First-principles data

GGA-PBE gives Pb<sub>Sn</sub> in Au<sub>2</sub>AgSn in P-6m2 (1 out of 8) a DOS near E<sub>F</sub> (about ±0.4 eV) of 0.439 states/eV per atom.

GGA-PBE gives ZrCrN<sub>2</sub> in P-6m2 a DOS near E<sub>F</sub> (about ±0.4 eV) of 0.597 states/eV per atom, an electron spin polarization in an energy window around E<sub>F</sub> of 37.91 % and a max. atomic spin moment m<sub>s</sub> of 1.542 μB.

GGA-PBE predicts that Zn substituting for Al in Al in I4/mmm (1 in 36) has a DOS near E<sub>F</sub> (about ±0.4 eV) of 0.396 states/eV per atom.

r²SCAN gives Mg<sub>3</sub>CdCu<sub>8</sub> in P-4m2 a DOS near E<sub>F</sub> (about ±0.4 eV) of 0.369 states/eV per atom and an enthalpy of mixing ΔH<sub>mix</sub> from the Fd-3m end members MgCu<sub>2</sub> and CdCu<sub>2</sub> of -10.26 meV/atom.

LDA predicts that Ta<sub>i</sub><sup>×</sup> in TaSi<sub>5</sub>Ge<sub>6</sub> in P-4m2 (supercell size: 24 atoms) has a DOS near E<sub>F</sub> (about ±0.4 eV) of 0.376 states/eV per atom.

GGA-PBE gives CoNi4Si10 in C2/m a DOS near E<sub>F</sub> (about ±0.4 eV) of 0.236 states/eV per atom.

r²SCAN gives β-tin Si in I41/amd (remark: doubtful: the k-mesh, or the interpolation on it, may be too coarse) a DOS near E<sub>F</sub> (about ±0.4 eV) of 0.375 states/eV per atom.

AM05 gives S<sub>N</sub> (next to 4 Mo and 2 W) in WMoN<sub>2</sub> in Pmm2 (6.25% S-doped) a DOS near E<sub>F</sub> (about ±0.4 eV) of 0.541 states/eV per atom.

GGA-PBE gives K<sub>Sr</sub> in SrPd<sub>2</sub>PAs in P4mm (16.7% K-doped) a DOS near E<sub>F</sub> (about ±0.4 eV) of 0.398 states/eV per atom.

GGA-PBE gives Va<sub>Ga</sub><sup>×</sup> in Ti<sub>2</sub>GaAl in Cmmm (supercell size: 32 atoms) a DOS near E<sub>F</sub> (about ±0.4 eV) of 0.884 states/eV per atom.

GGA-PBE predicts that Cr<sub>3</sub>Fe<sub>3</sub>Ir<sub>2</sub> in P-6m2 has a DOS near E<sub>F</sub> (about ±0.4 eV) of 1.015 states/eV per atom.

revTPSS gives Ta<sub>5</sub>NbC<sub>3</sub> in Cm a DOS near E<sub>F</sub> (about ±0.4 eV) of 0.303 states/eV per atom.